bcc W(310) surface vacancy, ideal bulk termination by r2SCAN (remark: not checked against measurements) → ν0 along [001] from the Vineyard formula 30 THz, magnitude of the imaginary phonon frequency at the diffusion saddle point, along [001] 1.6 THz